DFT results

- CdAl₂GeN₄ (I-42m, No. 121): PET-OMat-S (machine-learned potential) bulk elastic modulus 166 GPa
- Ag2ZnSiS2TeSe (P1): DFT-PBEsol bulk elastic modulus 61 GPa
- KRb₃Mg₄Bi₄ (I4mm, No. 107): PBEsol0 bulk elastic modulus 22 GPa
- CsK₂Br₃ (P-3m1, No. 164): N12 bulk elastic modulus 12 GPa
- Ga3AlP2N2 (Cmm2): DFT-PBEsol bulk elastic modulus 119 GPa
- Al2Sn2Si2O11 (P-1): r²SCAN+D3(BJ) bulk elastic modulus 40 GPa
- In2AlGaS6 (P1): DFT-r2SCAN bulk elastic modulus 32 GPa
- Sc₂SSe₂ (Immm, No. 71): DFT (LDA) bulk elastic modulus 60 GPa
- Ag₂HgSe₄ (I4₁/a, No. 88): DFT-PBEsol bulk elastic modulus 45 GPa
- TiW₂Sb (P4₂/mmc, No. 131): DFT-PBEsol bulk elastic modulus 223 GPa
- LiScSSe (P3m1, No. 156): DFT-PBEsol bulk elastic modulus 51 GPa
- YCu₄Ga₂ (I4/mmm, No. 139): DFT-PBEsol bulk elastic modulus 121 GPa